Calculated properties

transition-state theory on r2SCAN-D4//PBE0-D3(BJ) predicts that the gas-phase reaction PdCp(allyl) + H2 → PdCpH + propene (remark: not checked against measurements; the saddle lies below the separated products; oxidative addition wasn't searched) has a log10 of the rate per molecule in s⁻¹ at a co-reactant partial pressure of 100 Pa and 200 °C of -8.5, a log10 of the rate per molecule in s⁻¹ at a co-reactant partial pressure of 100 Pa and 300 °C of -6.3 and a log10 of the rate per molecule in s⁻¹ at a co-reactant partial pressure of 100 Pa and 400 °C of -4.7. transition-state theory on r2SCAN-D4//PBE0-D3(BJ) gives the gas-phase reaction TaH5 + HF → TaH4F + H2 (remark: not checked against measurements; the reactants first form a complex; the barrier from the reactants' complex may be much higher; at the collision or kT/h limit) a log10 of the rate per molecule in s⁻¹ at a co-reactant partial pressure of 100 Pa and 200 °C of 7.0, a log10 of the rate per molecule in s⁻¹ at a co-reactant partial pressure of 100 Pa and 300 °C of 6.9 and a log10 of the rate per molecule in s⁻¹ at a co-reactant partial pressure of 100 Pa and 400 °C of 6.9. transition-state theory on ωB97M-V//PBE0-D3(BJ) predicts that the gas-phase reaction ScMe3 + NH3 → ScMe2(NH2) + CH4 (remark: not checked against measurements; the reactants first form a complex; the barrier from the reactants' complex may be much higher) has a log10 of the rate per molecule in s⁻¹ at a co-reactant partial pressure of 100 Pa and 400 °C of 6.3. transition-state theory on ωB97M-V//PBE0-D3(BJ) predicts that the gas-phase reaction Ir(C5Me5)(cod) + NH3 → Ir(NH2)(cod) + C5Me5H (cod: 1,5-cyclooctadiene) (remark: not checked against measurements; the saddle lies below the separated products; the functionals disagree widely; a species has a lower, rearranged form; the barrier from the reactants' complex may be much higher) has a log10 of the rate per molecule in s⁻¹ at a co-reactant partial pressure of 100 Pa and 200 °C of -20.2, a log10 of the rate per molecule in s⁻¹ at a co-reactant partial pressure of 100 Pa and 300 °C of -16.5 and a log10 of the rate per molecule in s⁻¹ at a co-reactant partial pressure of 100 Pa and 400 °C of -13.8. transition-state theory on ωB97M(2)//PBE0-D3(BJ) gives the gas-phase reaction Co(MeCp)(C2H4)2 + NH3 → Co(NH2)(C2H4)2 + MeCpH (remark: not checked against measurements; far from the other functionals; the products need a change of spin; the barrier from the reactants' complex may be much higher) a log10 of the rate per molecule in s⁻¹ at a co-reactant partial pressure of 100 Pa and 200 °C of -37.4, a log10 of the rate per molecule in s⁻¹ at a co-reactant partial pressure of 100 Pa and 300 °C of -30.2 and a log10 of the rate per molecule in s⁻¹ at a co-reactant partial pressure of 100 Pa and 400 °C of -25.1. transition-state theory on ωB97M(2)//PBE0-D3(BJ) predicts that the gas-phase reaction Cr(acac)3 + NH3 → Cr(NH2)(acac)2 + Hacac (acac: acetylacetonato) (remark: not checked against measurements; the saddle lies below the separated products; the barrier from the reactants' complex may be much higher) has a log10 of the rate per molecule in s⁻¹ at a co-reactant partial pressure of 100 Pa and 200 °C of -11.8, a log10 of the rate per molecule in s⁻¹ at a co-reactant partial pressure of 100 Pa and 300 °C of -9.2 and a log10 of the rate per molecule in s⁻¹ at a co-reactant partial pressure of 100 Pa and 400 °C of -7.3. transition-state theory on ωB97M-V//PBE0-D3(BJ) gives the gas-phase reaction Hf(OMe)4 + H2O → Hf(OH)(OMe)3 + MeOH (remark: not checked against measurements; the saddle lies below the separated products; the reactants first form a complex; the barrier from the reactants' complex may be much higher) a log10 of the rate per molecule in s⁻¹ at a co-reactant partial pressure of 100 Pa and 200 °C of 3.8, a log10 of the rate per molecule in s⁻¹ at a co-reactant partial pressure of 100 Pa and 300 °C of 3.7 and a log10 of the rate per molecule in s⁻¹ at a co-reactant partial pressure of 100 Pa and 400 °C of 3.7. transition-state theory on r2SCAN-D4//PBE0-D3(BJ) predicts that the gas-phase reaction Ta(NEtMe)5 + HF → TaF(NEtMe)4 + HNEtMe (remark: not checked against measurements; the reactants first form a complex; the barrier from the reactants' complex may be much higher) has a log10 of the rate per molecule in s⁻¹ at a co-reactant partial pressure of 100 Pa and 200 °C of 4.7, a log10 of the rate per molecule in s⁻¹ at a co-reactant partial pressure of 100 Pa and 300 °C of 4.1 and a log10 of the rate per molecule in s⁻¹ at a co-reactant partial pressure of 100 Pa and 400 °C of 3.8. transition-state theory on ωB97M-V//PBE0-D3(BJ) gives the gas-phase reaction MoF6 + H2 → MoHF5 + HF (remark: not checked against measurements) a log10 of the rate per molecule in s⁻¹ at a co-reactant partial pressure of 100 Pa and 200 °C of -14.1, a log10 of the rate per molecule in s⁻¹ at a co-reactant partial pressure of 100 Pa and 300 °C of -10.8 and a log10 of the rate per molecule in s⁻¹ at a co-reactant partial pressure of 100 Pa and 400 °C of -8.5. transition-state theory on ωB97M(2)//PBE0-D3(BJ) predicts that the gas-phase reaction MoOCl4 + SiH4 → Mo(O)HCl3 + SiH3Cl (remark: not checked against measurements) has a log10 of the rate per molecule in s⁻¹ at a co-reactant partial pressure of 100 Pa and 200 °C of -5.4, a log10 of the rate per molecule in s⁻¹ at a co-reactant partial pressure of 100 Pa and 300 °C of -3.9 and a log10 of the rate per molecule in s⁻¹ at a co-reactant partial pressure of 100 Pa and 400 °C of -2.9. transition-state theory on ωB97M(2)//PBE0-D3(BJ) predicts that the gas-phase reaction GeF4 + H2O → GeF3(OH) + HF (remark: not checked against measurements; the barrier from the reactants' complex may be much higher) has a log10 of the rate per molecule in s⁻¹ at a co-reactant partial pressure of 100 Pa and 200 °C of -3.1, a log10 of the rate per molecule in s⁻¹ at a co-reactant partial pressure of 100 Pa and 300 °C of -2.0 and a log10 of the rate per molecule in s⁻¹ at a co-reactant partial pressure of 100 Pa and 400 °C of -1.2. transition-state theory on r2SCAN-D4//PBE0-D3(BJ) predicts that the gas-phase reaction SrCp2 + HF → SrCpF + CpH (remark: not checked against measurements; the saddle lies below the separated products; the reactants first form a complex; the barrier from the reactants' complex may be much higher; at the collision or kT/h limit) has a log10 of the rate per molecule in s⁻¹ at a co-reactant partial pressure of 100 Pa and 200 °C of 6.9, a log10 of the rate per molecule in s⁻¹ at a co-reactant partial pressure of 100 Pa and 300 °C of 6.9 and a log10 of the rate per molecule in s⁻¹ at a co-reactant partial pressure of 100 Pa and 400 °C of 6.9. transition-state theory on ωB97M(2)//PBE0-D3(BJ) predicts that the gas-phase reaction WBr5 + NH3 → WBr4(NH2) + HBr (remark: not checked against measurements; spin-orbit coupling is treated only roughly; the barrier from the reactants' complex may be much higher) has a log10 of the rate per molecule in s⁻¹ at a co-reactant partial pressure of 100 Pa and 200 °C of -1.3, a log10 of the rate per molecule in s⁻¹ at a co-reactant partial pressure of 100 Pa and 300 °C of -0.6 and a log10 of the rate per molecule in s⁻¹ at a co-reactant partial pressure of 100 Pa and 400 °C of -0.2. transition-state theory on ωB97M-V//PBE0-D3(BJ) gives the gas-phase reaction BBr3 + NH3 → BBr2(NH2) + HBr (remark: not checked against measurements; the barrier from the reactants' complex may be much higher) a log10 of the rate per molecule in s⁻¹ at a co-reactant partial pressure of 100 Pa and 200 °C of 2.2, a log10 of the rate per molecule in s⁻¹ at a co-reactant partial pressure of 100 Pa and 300 °C of 2.3 and a log10 of the rate per molecule in s⁻¹ at a co-reactant partial pressure of 100 Pa and 400 °C of 2.3. transition-state theory on ωB97M-V//PBE0-D3(BJ) predicts that the gas-phase reaction SiHMe3 + HF → SiMe3F + H2 (remark: not checked against measurements; the barrier from the reactants' complex may be much higher) has a log10 of the rate per molecule in s⁻¹ at a co-reactant partial pressure of 100 Pa and 200 °C of -9.4, a log10 of the rate per molecule in s⁻¹ at a co-reactant partial pressure of 100 Pa and 300 °C of -7.2 and a log10 of the rate per molecule in s⁻¹ at a co-reactant partial pressure of 100 Pa and 400 °C of -5.6. transition-state theory on r2SCAN-D4//PBE0-D3(BJ) predicts that the gas-phase reaction SnI4 + H2O → SnI3(OH) + HI (remark: not checked against measurements; the saddle lies below the separated products; the barrier from the reactants' complex may be much higher) has a log10 of the rate per molecule in s⁻¹ at a co-reactant partial pressure of 100 Pa and 200 °C of -4.8, a log10 of the rate per molecule in s⁻¹ at a co-reactant partial pressure of 100 Pa and 300 °C of -3.3 and a log10 of the rate per molecule in s⁻¹ at a co-reactant partial pressure of 100 Pa and 400 °C of -2.3. transition-state theory on r2SCAN-D4//PBE0-D3(BJ) gives the gas-phase reaction TeMe2 + H2O → TeMe(OH) + CH4 (remark: not checked against measurements; the barrier from the reactants' complex may be much higher) a log10 of the rate per molecule in s⁻¹ at a co-reactant partial pressure of 100 Pa and 200 °C of -22.6, a log10 of the rate per molecule in s⁻¹ at a co-reactant partial pressure of 100 Pa and 300 °C of -18.2 and a log10 of the rate per molecule in s⁻¹ at a co-reactant partial pressure of 100 Pa and 400 °C of -15.0. transition-state theory on CCSD(T)//PBE0-D3(BJ) predicts that the gas-phase reaction MoO2Cl2 + NH3 → MoO2Cl(NH2) + HCl (remark: not checked against measurements; the barrier from the reactants' complex may be much higher) has a log10 of the rate per molecule in s⁻¹ at a co-reactant partial pressure of 100 Pa and 200 °C of -5.1, a log10 of the rate per molecule in s⁻¹ at a co-reactant partial pressure of 100 Pa and 300 °C of -3.7 and a log10 of the rate per molecule in s⁻¹ at a co-reactant partial pressure of 100 Pa and 400 °C of -2.7. transition-state theory on ωB97M(2)//PBE0-D3(BJ) predicts that the gas-phase reaction Ge(OMe)4 + NH3 → Ge(NH2)(OMe)3 + MeOH (remark: not checked against measurements; the barrier from the reactants' complex may be much higher) has a log10 of the rate per molecule in s⁻¹ at a co-reactant partial pressure of 100 Pa and 200 °C of -6.3, a log10 of the rate per molecule in s⁻¹ at a co-reactant partial pressure of 100 Pa and 300 °C of -4.8 and a log10 of the rate per molecule in s⁻¹ at a co-reactant partial pressure of 100 Pa and 400 °C of -3.7. transition-state theory on PBE0-D3(BJ) gives the gas-phase reaction Ca(Me-amd)2 + H2O → Ca(OH)(Me-amd) + HMe-amd (Me-amd: N,N'-dimethylacetamidinato) (remark: not checked against measurements; the saddle lies below the separated products; the reactants first form a complex; the barrier from the reactants' complex may be much higher) a log10 of the rate per molecule in s⁻¹ at a co-reactant partial pressure of 100 Pa and 200 °C of 4.8, a log10 of the rate per molecule in s⁻¹ at a co-reactant partial pressure of 100 Pa and 300 °C of 5.5 and a log10 of the rate per molecule in s⁻¹ at a co-reactant partial pressure of 100 Pa and 400 °C of 6.0. transition-state theory on PBE0-D3(BJ)//ωB97M-V predicts that the gas-phase reaction MoO2I2 + H2 → MoO2HI + HI (remark: not checked against measurements) has a log10 of the rate per molecule in s⁻¹ at a co-reactant partial pressure of 100 Pa and 200 °C of -10.7, a log10 of the rate per molecule in s⁻¹ at a co-reactant partial pressure of 100 Pa and 300 °C of -8.1 and a log10 of the rate per molecule in s⁻¹ at a co-reactant partial pressure of 100 Pa and 400 °C of -6.2. transition-state theory on ωB97M(2)//PBE0-D3(BJ) predicts that the gas-phase reaction HfI4 + NH3 → HfI3(NH2) + HI (remark: not checked against measurements; the barrier from the reactants' complex may be much higher) has a log10 of the rate per molecule in s⁻¹ at a co-reactant partial pressure of 100 Pa and 200 °C of -5.4, a log10 of the rate per molecule in s⁻¹ at a co-reactant partial pressure of 100 Pa and 300 °C of -3.8 and a log10 of the rate per molecule in s⁻¹ at a co-reactant partial pressure of 100 Pa and 400 °C of -2.7. transition-state theory on ωB97M-V//PBE0-D3(BJ) predicts that the gas-phase reaction SiH2I2 + NH3 → SiH2I(NH2) + HI (remark: not checked against measurements; the barrier from the reactants' complex may be much higher) has a log10 of the rate per molecule in s⁻¹ at a co-reactant partial pressure of 100 Pa and 200 °C of 0.5, a log10 of the rate per molecule in s⁻¹ at a co-reactant partial pressure of 100 Pa and 300 °C of 0.9 and a log10 of the rate per molecule in s⁻¹ at a co-reactant partial pressure of 100 Pa and 400 °C of 1.1. transition-state theory on PBE0-D3(BJ)//ωB97M-V predicts that the gas-phase reaction Fe(acac)3 + HF → FeF(acac)2 + Hacac (acac: acetylacetonato) (remark: not checked against measurements; a ground state's spin is unsure; the barrier from the reactants' complex may be much higher) has a log10 of the rate per molecule in s⁻¹ at a co-reactant partial pressure of 100 Pa and 200 °C of -2.0, a log10 of the rate per molecule in s⁻¹ at a co-reactant partial pressure of 100 Pa and 300 °C of -1.4 and a log10 of the rate per molecule in s⁻¹ at a co-reactant partial pressure of 100 Pa and 400 °C of -1.0. transition-state theory on PBE0-D3(BJ) predicts that the gas-phase reaction IrCp(CO)2 + NH3 → Ir(NH2)(CO)2 + CpH (remark: not checked against measurements; the saddle lies below the separated products; the barrier from the reactants' complex may be much higher) has a log10 of the rate per molecule in s⁻¹ at a co-reactant partial pressure of 100 Pa and 200 °C of -10.2, a log10 of the rate per molecule in s⁻¹ at a co-reactant partial pressure of 100 Pa and 300 °C of -8.1 and a log10 of the rate per molecule in s⁻¹ at a co-reactant partial pressure of 100 Pa and 400 °C of -6.5. transition-state theory on ωB97M(2)//PBE0-D3(BJ) predicts that the gas-phase reaction Hf(NEt2)4 + H2O → Hf(NEt2)3(OH) + HNEt2 (remark: not checked against measurements; the reactants first form a complex; the barrier from the reactants' complex may be much higher) has a log10 of the rate per molecule in s⁻¹ at a co-reactant partial pressure of 100 Pa and 200 °C of 4.0, a log10 of the rate per molecule in s⁻¹ at a co-reactant partial pressure of 100 Pa and 300 °C of 3.6 and a log10 of the rate per molecule in s⁻¹ at a co-reactant partial pressure of 100 Pa and 400 °C of 3.3. transition-state theory on ωB97M(2)//PBE0-D3(BJ) predicts that the gas-phase reaction SiH2I2 + HF → SiH2FI + HI (remark: not checked against measurements; the barrier from the reactants' complex may be much higher) has a log10 of the rate per molecule in s⁻¹ at a co-reactant partial pressure of 100 Pa and 200 °C of -8.7, a log10 of the rate per molecule in s⁻¹ at a co-reactant partial pressure of 100 Pa and 300 °C of -6.6 and a log10 of the rate per molecule in s⁻¹ at a co-reactant partial pressure of 100 Pa and 400 °C of -5.2. transition-state theory on ωB97M(2)//PBE0-D3(BJ) gives the gas-phase reaction Sc(OMe)3 + NH3 → Sc(NH2)(OMe)2 + MeOH (remark: not checked against measurements; the saddle lies below the separated products; the reactants first form a complex; the barrier from the reactants' complex may be much higher) a log10 of the rate per molecule in s⁻¹ at a co-reactant partial pressure of 100 Pa and 200 °C of -0.6, a log10 of the rate per molecule in s⁻¹ at a co-reactant partial pressure of 100 Pa and 300 °C of 0.9 and a log10 of the rate per molecule in s⁻¹ at a co-reactant partial pressure of 100 Pa and 400 °C of 2.0. transition-state theory on ωB97M(2)//PBE0-D3(BJ) gives the gas-phase reaction W(OtBu)6 + NH3 → W(NH2)(OtBu)5 + tBuOH (remark: not checked against measurements; the barrier from the reactants' complex may be much higher) a log10 of the rate per molecule in s⁻¹ at a co-reactant partial pressure of 100 Pa and 200 °C of -20.0, a log10 of the rate per molecule in s⁻¹ at a co-reactant partial pressure of 100 Pa and 300 °C of -16.3 and a log10 of the rate per molecule in s⁻¹ at a co-reactant partial pressure of 100 Pa and 400 °C of -13.7. transition-state theory on ωB97M(2)//PBE0-D3(BJ) predicts that the gas-phase reaction Al(Me-amd)3 + H2O → Al(OH)(Me-amd)2 + HMe-amd (Me-amd: N,N'-dimethylacetamidinato) (remark: not checked against measurements; the saddle lies below the separated products; the reactants first form a complex; the barrier from the reactants' complex may be much higher) has a log10 of the rate per molecule in s⁻¹ at a co-reactant partial pressure of 100 Pa and 200 °C of 2.4, a log10 of the rate per molecule in s⁻¹ at a co-reactant partial pressure of 100 Pa and 300 °C of 2.1 and a log10 of the rate per molecule in s⁻¹ at a co-reactant partial pressure of 100 Pa and 400 °C of 2.0. transition-state theory on CCSD(T)//PBE0-D3(BJ) predicts that the gas-phase reaction SbMe3 + NH3 → SbMe2(NH2) + CH4 (remark: not checked against measurements; the barrier from the reactants' complex may be much higher) has a log10 of the rate per molecule in s⁻¹ at a co-reactant partial pressure of 100 Pa and 200 °C of -19.2, a log10 of the rate per molecule in s⁻¹ at a co-reactant partial pressure of 100 Pa and 300 °C of -15.3 and a log10 of the rate per molecule in s⁻¹ at a co-reactant partial pressure of 100 Pa and 400 °C of -12.5. transition-state theory on r2SCAN-D4//PBE0-D3(BJ) gives the gas-phase reaction MoOCl4 + HF → MoOFCl3 + HCl (remark: not checked against measurements; the barrier from the reactants' complex may be much higher) a log10 of the rate per molecule in s⁻¹ at a co-reactant partial pressure of 100 Pa and 200 °C of 1.3, a log10 of the rate per molecule in s⁻¹ at a co-reactant partial pressure of 100 Pa and 300 °C of 1.6 and a log10 of the rate per molecule in s⁻¹ at a co-reactant partial pressure of 100 Pa and 400 °C of 1.8.